Calculated properties

Q: What does GGA-PBEsol give for a neutral Mn vacancy in MnPt5P in P4/mmm (28-atom cell, from the pure elements)?
A: The formation energy is 2.3 eV.

Task: estimate the HSE result for CmSe$_2$ in P4/nmm, #129.
Answer: largest spin moment on one atom 6.827 μB